Within r²SCAN+rVV10, monoclinic Sr2NdPaS6 (space group P21/c, #14) is found to have a m_h* (4° from c*) of 0.74 m_e, a m_h* (4° from a) of 4.9 m_e and a b-axis hole mass m_h,b of 5.0 m_e.
Within r²SCAN+rVV10, trigonal Mg2Al2Po5 (space group P-3m1, #164) is found to have a hole eff. mass (ab plane) of 0.61 m_e.
Within r²SCAN+rVV10, triclinic ScPSe2S2 (space group P-1, #2) is found to have an effective mass of holes at 14° to the ac-plane normal of 0.54 m_e, a hole effective mass m_h* at 20° to the [101] axis of 4.0 m_e and a valence-band hole effective mass at an angle of 23° to the reciprocal axis a* of 6.2 m_e.
orthorhombic AlPSe4 (space group P222, #16) was studied in r²SCAN+rVV10, where its a-axis hole mass m_h,a equals 0.87 m_e, its b-axis hole mass m_h,b equals 2.0 m_e and its c-axis hole mass m_h,c equals 2.7 m_e.
LiAgHfSe3 (space group P21/m) was studied in DFT-r2SCAN, where its b-axis hole mass m_h,b equals 0.28 m_e, its hole effective mass m_h* at 12° to the [101] axis equals 1.5 m_e and its hole effective mass m_h* at 5° to the [10−1] axis equals 8.7 m_e.
Within r²SCAN+U, monoclinic BaFe(AsO4)2 (space group C2/m, #12) is found to have an effective mass of holes in the [10−1] direction of 5.3 m_e, a b-axis hole mass m_h,b of 9.3 m_e and an effective mass of holes in the [101] direction of 50 m_e.
Within DFT-r2SCAN, triclinic Li4CrVTe2O12 (space group P1, #1) is found to have a hole effective mass m_h* at 27° to the [1−11] axis of 2.9 m_e, an effective mass of holes at 20° to the ac-plane normal of 5.8 m_e and a hole effective mass m_h* at 6° to the [10−1] axis of 7.8 m_e.
Within DFT-r2SCAN, monoclinic Li4OsTcO6 (space group C2, #5) is found to have a b-axis hole mass m_h,b of 19 m_e and a m_h* (14° from c*) of 27 m_e.
Within DFT-r2SCAN, orthorhombic CaRh2O4 (space group Pnma, #62) is found to have a b-axis hole mass m_h,b of 4.2 m_e, a c-axis hole mass m_h,c of 10 m_e and an a-axis hole mass m_h,a of 19 m_e.
Within DFT-r2SCAN, triclinic Ho2Cu(SO4)2(TeO3)2 (space group P-1, #2) is found to have a hole effective mass m_h* at 12° from [010] of 49 m_e.
Within DFT-r2SCAN, Sr3CaN2Cl2 (space group Cm) is found to have a b-axis hole mass m_h,b of 9.8 m_e and a hole eff. mass (3° from c) of 10 m_e.
Within DFT-r2SCAN, orthorhombic Gd2Mo3O12 (gadolinium molybdate) (space group Pba2, #32) is found to have an a-axis hole mass m_h,a of 38 m_e.
tetragonal Tl4PuO5 (space group I4/m, #87) was studied in DFT-r2SCAN, where its hole eff. mass (ab plane) equals 3.2 m_e and its c-axis hole mass m_h,c equals 7.4 m_e.
Within DFT-r2SCAN, rhombohedral K3NaOsO6 (space group R-3c, #167) is found to have a hole eff. mass (ab plane) of 12 m_e and a c-axis hole mass m_h,c of 10 m_e.
Within DFT-r2SCAN, orthorhombic Rb2BeH4 (space group Pnma, #62) is found to have an a-axis hole mass m_h,a of 1.9 m_e, a c-axis hole mass m_h,c of 6.0 m_e and a b-axis hole mass m_h,b of 11 m_e.
Ag9GaS6 (space group P1) was studied in DFT-r2SCAN, where its hole effective mass m_h* at 19° to the [110] axis equals 0.97 m_e, its hole effective mass m_h* at 5° to the [1−10] axis equals 1.4 m_e and its m_h* (18° from c*) equals 2.0 m_e.
Within DFT-r2SCAN, Rb2ReO2F4 (space group Cmc21) is found to have an a-axis hole mass m_h,a of 49 m_e.
Within DFT-r2SCAN, AcGaWO6 (space group P312) is found to have a hole eff. mass (ab plane) of 2.2 m_e and a c-axis hole mass m_h,c of 1.4 m_e.
tetragonal NiAs2O4 (space group P42/mbc, #135) was studied in r²SCAN+U, where its hole eff. mass (ab plane) equals 2.0 m_e and its c-axis hole mass m_h,c equals 1.4 m_e.
Tl3Ac2BiS6 (space group C2/m) was studied in r²SCAN+rVV10, where its hole eff. mass (2° from c) equals 0.54 m_e, its valence-band hole effective mass at an angle of 2° to the reciprocal axis a* equals 0.65 m_e and its b-axis hole mass m_h,b equals 0.75 m_e.
TiSnO4 (space group I-4m2) was studied in DFT-r2SCAN, where its hole eff. mass (ab plane) equals 4.4 m_e and its c-axis hole mass m_h,c equals 6.1 m_e.
orthorhombic CaTi2O5 (space group Pmmn, #59) was studied in DFT-r2SCAN, where its b-axis hole mass m_h,b equals 1.5 m_e, its a-axis hole mass m_h,a equals 5.3 m_e and its c-axis hole mass m_h,c equals 16 m_e.
tetragonal RbKMgCl4 (space group I4mm, #107) was studied in r²SCAN+rVV10, where its hole eff. mass (ab plane) equals 5.3 m_e and its c-axis hole mass m_h,c equals 2.4 m_e.
Ca2ScGaSe5 (space group Cmc21) was studied in DFT-r2SCAN, where its c-axis hole mass m_h,c equals 0.74 m_e, its a-axis hole mass m_h,a equals 1.1 m_e and its b-axis hole mass m_h,b equals 1.1 m_e.
Within r²SCAN+U+rVV10, monoclinic KCoScCl6 (space group C2, #5) is found to have a b-axis hole mass m_h,b of 4.3 m_e, an a-axis hole mass m_h,a of 6.3 m_e and a c-axis hole mass m_h,c of 44 m_e.
Within DFT-r2SCAN, K3Nd2ErO6 (space group C2/m) is found to have a m_h* (5° from a) of 2.5 m_e, a b-axis hole mass m_h,b of 2.9 m_e and a m_h* (5° from c*) of 11 m_e.
triclinic C30H22N2S6 (space group P-1, #2) was studied in r²SCAN+rVV10, where its m_h* (5° from a) equals 2.0 m_e, its hole effective mass m_h* at 8° from [010] equals 3.4 m_e and its out-of-plane hole effective mass (⊥ ab) equals 40 m_e.
monoclinic BaCa(BO3)F (barium calcium borate fluoride) (space group Cm, #8) was studied in DFT-r2SCAN, where its b-axis hole mass m_h,b equals 2.6 m_e, its m_h* (4° from a) equals 3.2 m_e and its m_h* (4° from c*) equals 19 m_e.
Within r²SCAN+rVV10, rhombohedral Bi2SnS4 (space group R-3m, #166) is found to have a hole eff. mass (ab plane) of 0.71 m_e and a c-axis hole mass m_h,c of 0.40 m_e.
Within DFT-r2SCAN, monoclinic LiCd2InS4 (space group Cm, #8) is found to have a b-axis hole mass m_h,b of 0.58 m_e, a hole eff. mass (4° from c) of 1.8 m_e and a valence-band hole effective mass at an angle of 4° to the reciprocal axis a* of 2.8 m_e.
Within r²SCAN+U, orthorhombic CoV2O6·2H2O (space group Pnma, #62) is found to have an a-axis hole mass m_h,a of 31 m_e.
Sm5V2O12 (space group C2/m) was studied in r²SCAN+U, where its b-axis hole mass m_h,b equals 3.8 m_e and its hole eff. mass (2° from c) equals 50 m_e.